First-principles data

Calculations on Ca-substituted Ruddlesden-Popper Sr5Ti4O13 (1 Ca on Sr sites per 2 f.u.) (stress-free, space group P1, the ideal Ruddlesden-Popper cell's axes a ≤ b) with DFT (LDA) (remark: the same calculation in PBEsol on the r2SCAN+rVV10 structure missed its lab check) yield an optical dielectric constant along the a axis of 5.87, an ε_∞ along b of 5.88 and an ε_∞ (E ∥ c) of 5.69. Calculations on a perovskite superlattice with BaTiO3 and CaTiO3 layered parallel to the (110) plane (1 and 1 cation planes in turn, stress-free, space group Amm2, pseudocubic axes a ≤ b) with DFT (LDA) (remark: the same calculation in PBEsol on the r2SCAN+rVV10 structure missed its lab check; functionals give different forms of the perovskite cell) yield an optical dielectric constant along the a axis of 5.96, an ε_∞ along b of 5.21 and an ε_∞ (E ∥ c) of 5.94. Calculations on perovskite KTaO3 ((111) film at +2% biaxial strain, space group Cm, pseudocubic axes a ≤ b ≤ c) with PBEsol on r2SCAN+rVV10 geometries (remark: this method missed its lab check) yield an optical dielectric constant along the a axis of 5.39, an ε_∞ along b of 5.39 and an ε_∞ (E ∥ c) of 5.33. With DFT (LDA), we obtain for anatase TiO2 with 1 Nd for Ti and 1 F for O in 16 formula units (lowest arrangement found, stress-free, space group P1, the ideal anatase cell's axes a ≤ b) (remark: the same calculation in PBEsol on the r2SCAN+rVV10 structure missed its lab check) an optical dielectric constant along the a axis of 6.31, an ε_∞ along b of 6.57 and an ε_∞ (E ∥ c) of 5.97. Calculations on TiO2 in the anatase structure with 1 interstitial B accompanying 3 B-for-Ti substitution per 12 formula units (lowest arrangement found, stress-free, space group P1, the ideal anatase cell's axes a ≤ b) with DFT-PBEsol (remark: the same calculation in PBEsol on the r2SCAN+rVV10 structure missed its lab check) yield an optical dielectric constant along the a axis of 5.34, an ε_∞ along b of 5.18 and an ε_∞ (E ∥ c) of 4.91. With DFT (LDA), we obtain for a (111) superlattice of perovskite CaTiO3 and CaHfO3 (3 and 1 cation planes in turn, stress-free, space group P21/c, pseudocubic axes a ≤ b ≤ c) (remark: the same calculation in PBEsol on the r2SCAN+rVV10 structure missed its lab check) an optical dielectric constant along the a axis of 5.75, an ε_∞ along b of 5.77 and an ε_∞ (E ∥ c) of 5.77. Calculations on TiO2 in the rutile structure with Ti partially replaced by Sb and Li (3 and 1, respectively, in 16 formula units) (lowest arrangement found, stress-free, space group C2, the ideal rutile cell's axes a ≤ b) with DFT-PBEsol (remark: the same calculation in PBEsol on the r2SCAN+rVV10 structure missed its lab check; the rutile cell can't hold a distortion that may lower it; its symmetry isn't settled) yield an optical dielectric constant along the a axis of 6.09, an ε_∞ along b of 6.15 and an ε_∞ (E ∥ c) of 7.22. With DFT-PBEsol, we obtain for a perovskite superlattice with BaTiO3 and BaSnO3 layered parallel to the (001) plane (3 and 1 cation planes in turn, stress-free, space group Amm2, pseudocubic axes a ≤ b) (remark: the same calculation in PBEsol on the r2SCAN+rVV10 structure missed its lab check) an optical dielectric constant along the a axis of 5.37, an ε_∞ along b of 5.37 and an ε_∞ (E ∥ c) of 5.68. Calculations on (Sr, Hf) co-substituted perovskite BaTiO3 (2 Sr on Ba sites and 2 Hf on Ti sites per 8 formula units) (one quasi-random cell, stress-free, space group Cm, pseudocubic axes a ≤ b ≤ c) with PBEsol on r2SCAN+rVV10 geometries (remark: this method missed its lab check) yield an optical dielectric constant along the a axis of 5.55, an ε_∞ along b of 5.55 and an ε_∞ (E ∥ c) of 5.27. Calculations on perovskite SrTiO3 with 4 Pb for Sr in 8 formula units (one quasi-random cell, stress-free, space group P42mc, pseudocubic axes a ≤ b ≤ c) with DFT (LDA) (remark: the same calculation in PBEsol on the r2SCAN+rVV10 structure missed its lab check) yield an optical dielectric constant along the a axis of 6.93, an ε_∞ along b of 6.93 and an ε_∞ (E ∥ c) of 6.56. Calculations on rock-salt CaO with 2 Zn for Ca in 16 formula units (one quasi-random cell, stress-free, space group Fmm2, pseudocubic axes a ≤ b ≤ c) with DFT-PBEsol (remark: the same calculation in PBEsol on the r2SCAN+rVV10 structure missed its lab check) yield an optical dielectric constant along the a axis of 4.05, an ε_∞ along b of 4.04 and an ε_∞ (E ∥ c) of 4.04. Calculations on TiO2 in the rutile structure with In on 2 of the Ti sites and H on 2 of the interstitial sites in 8 formula units (lowest arrangement found, stress-free, space group Pm, the ideal rutile cell's axes a ≤ b) with PBEsol on r2SCAN+rVV10 geometries (remark: this method missed its lab check) yield an optical dielectric constant along the a axis of 6.06, an ε_∞ along b of 6.29 and an ε_∞ (E ∥ c) of 6.61. With DFT (LDA), we obtain for (Ca, Hf) co-substituted perovskite SrTiO3 (1 Ca on Sr sites and 1 Hf on Ti sites per 8 formula units) (one quasi-random cell, stress-free, space group P1, pseudocubic axes a ≤ b ≤ c) (remark: the same calculation in PBEsol on the r2SCAN+rVV10 structure missed its lab check) an optical dielectric constant along the a axis of 5.93, an ε_∞ along b of 5.87 and an ε_∞ (E ∥ c) of 6.00. Calculations on perovskite BaTiO3 where K substitutes for 1 Ba and Nb substitutes for 1 Ti, per 8 formula units (one quasi-random cell, stress-free, space group Cm, pseudocubic axes a ≤ b ≤ c) with DFT (LDA) (remark: the same calculation in PBEsol on the r2SCAN+rVV10 structure missed its lab check) yield an optical dielectric constant along the a axis of 6.16, an ε_∞ along b of 6.18 and an ε_∞ (E ∥ c) of 6.18. With PBEsol on r2SCAN+rVV10 geometries, we obtain for Ruddlesden-Popper Ba5Hf4O13 (stress-free, space group I4/mmm, the ideal Ruddlesden-Popper cell's axes a ≤ b) (remark: this method missed its lab check) an optical dielectric constant along the a axis of 4.61, an ε_∞ along b of 4.61 and an ε_∞ (E ∥ c) of 4.63. Calculations on (Nd, Al) co-substituted perovskite BaTiO3 (2 Nd on Ba sites and 2 Al on Ti sites per 8 formula units) (one quasi-random cell, stress-free, space group Cm, pseudocubic axes a ≤ b ≤ c) with DFT (LDA) (remark: the same calculation in PBEsol on the r2SCAN+rVV10 structure missed its lab check) yield an optical dielectric constant along the a axis of 6.03, an ε_∞ along b of 5.91 and an ε_∞ (E ∥ c) of 5.91.